Simulation summary

Ga₂NP(112̄0) surface (P3m1, #156), 5.3 Å thick film
functional: DFT-PBE
IP: 5.4 eV

ordered Si₁.₅Ge₀.₅C(100) surface (C2, #5), 9.9 Å thick film
functional: HSE06@PBE
IP: 5.5 eV

3R-ZrCl₂ (R3m, #160), isolated sheet, 3 layers thick
functional: PBE+D3(BJ)
IP: 4.0 eV

scheelite-type PbWO₄(001) surface, 14.9 Å thick film
functional: rev-vdW-DF2
IP: 7.3 eV